DFT results

- α-cristobalite SiO2(101) slab bearing 4.9 single silanols (≡Si-OH) per square nanometer of surface, band of the O-H stretch of hydrogen-bonded OH bonded to Si (one mode per cell) at the reacting site before the step O-MoOCl3* + H2O → O-MoOCl2(OH)* + HCl (earlier: MoOCl4 binds at O-H and loses Cl as HCl), cell area 1.6 nm²: r2SCAN+rVV10 (remark: not checked against measurements) infrared band strength per cell for out-of-plane polarisation 130 km/mol
- amorphous InGaZnO4 with 6.9 OH/nm², band of the O-H stretch of hydrogen-bonded OH bonded to Ga and In (one mode per cell) at the reacting site before the step O-AlCl2* + H2O → O-AlCl(OH)* + HCl (earlier: AlCl3 monomer binds at O-H and loses Cl as HCl), cell area 1.2 nm²: rev-vdW-DF2 (remark: not checked against measurements; one small patch, and a learned potential made the glass) infrared band strength per cell for out-of-plane polarisation 12 km/mol